{"formula": "GaAlSb2", "sg": "Cm", "xc": "DFT-LDA", "mean electron mass [electron masses]": 0.04}